Computed values

PbSn2ZnTe4 [P4mm, #99], pressure: 8 GPa | PBEsol | density of states within about 0.2 eV of the Fermi level: 0.245 states/eV per atom
Pt4Cu3 [R3, #146] | MS-B86bl | density of states within about 0.2 eV of the Fermi level: 0.803 states/eV per atom
Heusler MnCo2Si, (001)-plane biaxial strain: -1.2% | HSE06 | density of states within about 0.2 eV of the Fermi level: 0.195 states/eV per atom | spin polarisation near the Fermi level: 73.27 % | largest spin moment on one atom: 3.414 μB [observed: unstrained MnCo2Si (L21, Fm-3m): ordered moment 3.6 μB (for Mn)]
V3Zn [Pm-3m, #221] | LAK | density of states within about 0.2 eV of the Fermi level: 0.691 states/eV per atom | mean Fermi velocity: 3.535 10⁵ m/s | spin polarisation near the Fermi level: -10.47 % | largest spin moment on one atom: 0.557 μB
MgHfCu4 [F-43m, #216] | PBEsol | density of states within about 0.2 eV of the Fermi level: 0.354 states/eV per atom
Mo2TaNbAs6 [Cm, #8] | vdW-DF3-opt2 | density of states within about 0.2 eV of the Fermi level: 0.445 states/eV per atom
ScZr2Cu3Al3 [Amm2] | PBEsol | density of states within about 0.2 eV of the Fermi level: 0.577 states/eV per atom
SnZr2Te3Se3 [P3m1, #156] | r2SCAN-L | density of states within about 0.2 eV of the Fermi level: 0.201 states/eV per atom
CrNi5C2N2 [Cm], at 1.5 GPa | LDA | density of states within about 0.2 eV of the Fermi level: 0.588 states/eV per atom
Pd3In [Pm-3m, #221] | PBEsol | density of states within about 0.2 eV of the Fermi level: 0.826 states/eV per atom | mean Fermi velocity: 3.515 10⁵ m/s
Ni3P2 [P-4m2, #115], uniaxial strain ε = +2% along [100] | HSE06 | density of states within about 0.2 eV of the Fermi level: 0.408 states/eV per atom | energy relative to the unstrained cell: -0.697 meV/atom | uniaxial stress, positive in tension: -0.587 GPa
HgAt [Fm-3m, #225] | r²SCAN | density of states within about 0.2 eV of the Fermi level: 0.625 states/eV per atom | mean Fermi velocity: 6.792 10⁵ m/s
LuCu2As2 [P-3m1, #164] | HSE06 | density of states within about 0.2 eV of the Fermi level: 0.324 states/eV per atom
PtTe [P6_3/mmc, #194] | HSE06 | density of states within about 0.2 eV of the Fermi level: 0.414 states/eV per atom | mean Fermi velocity: 8.155 10⁵ m/s
ZrTaSnS6 [Cm] | optB88-vdW | density of states within about 0.2 eV of the Fermi level: 0.267 states/eV per atom
Ag3Au3O4 [R-3m, #166] | r²SCAN | density of states within about 0.2 eV of the Fermi level: 0.695 states/eV per atom
Pd2Ni3In3 [P-62m, #189] | MGGAC | density of states within about 0.2 eV of the Fermi level: 0.432 states/eV per atom
CuVAl [I4mm, #107] | HSE06 | density of states within about 0.2 eV of the Fermi level: 0.339 states/eV per atom | mean Fermi velocity: 5.811 10⁵ m/s
ordered In0.75Ga0.25As [I4/mmm, #139], pressure: 1 GPa | r²SCAN | density of states within about 0.2 eV of the Fermi level: 0.528 states/eV per atom
ordered Sc3Te0.5Se0.5 [Amm2, #38], +3% (001) biaxial strain, out-of-plane dimension fixed | rMS-RPBEl (remark: doubtful: the average over energy may be far from the value at the Fermi level itself, and can even change the other way) | density of states within about 0.2 eV of the Fermi level: 1.167 states/eV per atom
V2PtPdGa2 [P-6m2, #187] | PBEsol (remark: not the ground state; doubtful) | density of states within about 0.2 eV of the Fermi level: 0.889 states/eV per atom
Ce2SeH4 [R-3m, #166] | PBEsol | density of states within about 0.2 eV of the Fermi level: 1.855 states/eV per atom | spin polarisation near the Fermi level: 90.77 % | largest spin moment on one atom: 0.874 μB
Ti5Co4Pt [P4/mmm] | BLYP | density of states within about 0.2 eV of the Fermi level: 1.203 states/eV per atom | spin polarisation near the Fermi level: 16.82 % | largest spin moment on one atom: 0.689 μB
Ti3Mo5 [P4/mmm, #123] | r2SCAN+SOC | density of states within about 0.2 eV of the Fermi level: 1.054 states/eV per atom